First-principles data

Calculations on ZnRbP in P$\bar{6}$m2, hexagonal with MACE-MPA-0 (machine-learned potential) yield a volume of 27.3 Å³/atom.
With optB88-vdW, we obtain for a (100) film of BaZn2Sb2 (about 13 Å thick (on the ordered crystal's own axes), with Cd for the outermost Zn) a density of states within about 0.2 eV of the Fermi level of 0.446 states/eV per atom.
With LDA+SOC, we obtain for Cl incorporated on the S sublattice (ClS) (next to 3 Sn) in Sn$_{3}$WS$_{4}$Se$_{4}$ in R3m, rhombohedral (1 of 8 replaced) a substitution energy of -1.35 eV.
Calculations on the (1 0 0) face of Ga$_{3}$NiLa in I$\bar{4}$m2, tetragonal (8.4 Å slab) with hybrid DFT (HSE06) yield a calculated band gap of 0.00 eV.
With DFT (LDA), we obtain for the (1 0 1) face of Ga$_{5}$AgMg$_{4}$ in P4/mmm, tetragonal (8.9 Å slab) a density of states within about 0.2 eV of the Fermi level of 0.394 states/eV per atom.
Calculations on a neutral Al-on-Zn antisite in Ti2ZnAl3 in P63/mmc (36-atom cell, from the pure elements) with MACE-MPA-0 (machine-learned potential) yield a defect formation energy of -0.05 eV.
With hybrid DFT (HSE06), we obtain for Pb substituting for Al (14-fold site) in PtNi2Al3 in P4/mmm (1 in 12) (remark: doubtful: it includes the strain energy of another functional's geometry) a substitution energy of 2.53 eV.
With vdW-DF3-opt1, we obtain for a neutral Rh-on-Ca antisite in Ca2Rh3AlSi4 in P-4m2 (30-atom cell) a density of states within about 0.4 eV of the Fermi level of 0.468 states/eV per atom.
Calculations on Fe$_{5}$Si in P4/mmm, tetragonal with DFT (r2SCAN) yield a lattice constant a of 2.952 Å, a lattice constant c of 7.936 Å, a density of 7.377 g/cm³, a mean distance to the nearest neighbour of 2.460 Å and a shortest distance between two atoms of 2.429 Å.
With MS-B86bl, we obtain for Zr2WSi2 in P4/mbm a density of states within about 0.4 eV of the Fermi level of 0.365 states/eV per atom.
With WC, we obtain for W substituting for Ti (site 3 of 3) in Zr2Ti5N7 in I4/mmm (20% W) a density of states within about 0.4 eV of the Fermi level of 0.456 states/eV per atom.
With rMS-RPBEl, we obtain for Fe7Co5PdNi in P4mm (remark: doubtful: it includes the strain energy of another functional's geometry) an energy of formation of -0.11 eV/atom.
With DFT (LDA), we obtain for Ag incorporated on the Ni sublattice (AgNi) in InCuNi$_{4}$ in F$\bar{4}$3m, cubic (1 of 16 replaced) (remark: not the ground state; doubtful: it includes the strain energy of another functional's geometry) a substitution energy of 1.08 eV.
Calculations on an isolated sheet of Sb$_{6}$SSe$_{3}$Te$_{5}$ in Cm, monoclinic (layer number N = 1) with HISS (remark: doubtful) yield an ionization energy of 5.53 eV.
With SCAN, we obtain for AlKSe$_{2}$ in C2/c, monoclinic (remark: doubtful: it includes the strain energy of another functional's geometry) an energy of formation of -1.30 eV/atom.
Calculations on W$_{3}$V$_{2}$Ta in P4/mmm, tetragonal with SevenNet-l3i5 (machine-learned potential) yield a shear modulus (Hill average) of 52.78 GPa, a Young's modulus (Hill average) of 148.0 GPa, an elastic constant C11 of 324.8 GPa, an elastic constant C12 of 224.0 GPa, an elastic constant C13 of 223.5 GPa and an elastic constant C33 of 285.6 GPa.
With hybrid DFT (HSE06), we obtain for the (1 0 0) face of Rh$_{3}$FeSc$_{4}$ in I4/mmm, tetragonal (11.2 Å slab) a density of states within about 0.2 eV of the Fermi level of 0.448 states/eV per atom, a spin polarisation near the Fermi level of -3.10 % and a largest spin moment on one atom of 2.746 μB.
With rVV10, we obtain for a 2D form of Ga4TeSeS2 in Pm (1 layer) a cleavage energy of 0.30 J/m2.
With HISS+SOC, we obtain for GaCsSe$_{2}$ in C2/c, monoclinic a calculated widest gap near the Fermi level of 3.958 eV and a calculated gap between filled and empty levels of 3.958 eV.
Calculations on Hf2Pt2ZnCd in P-1 with DFT (r2SCAN) yield a density of states within about 0.4 eV of the Fermi level of 0.372 states/eV per atom and an energy of mixing from HfPtZn and HfPtCd in the Cmcm structure of 8.429 meV/atom.
With optB88-vdW, we obtain for Sb substituting for Bi in Ba3BiO in R-3m (1 in 7) a density of states within about 0.4 eV of the Fermi level of 0.497 states/eV per atom.
Calculations on ZnCoLa in P$\bar{6}$2m, hexagonal with hybrid DFT (HSE06) (remark: doubtful: it includes the strain energy of another functional's geometry) yield an energy of formation of 0.09 eV/atom.
Calculations on a neutral Al antisite on the Ge site (AlGe) in Al$_{4}$RhYGe$_{2}$ in R$\bar{3}$m, rhombohedral (supercell of 32 atoms) with DFT (r2SCAN) yield a mean outward shift of the defect site's first shell of neighbours of 0.017 Å and a largest shift of a host atom of 0.028 Å.
With rVV10, we obtain for a sheet of WReS4 in P-1 (1 layer) a cleavage energy of 0.43 J/m2.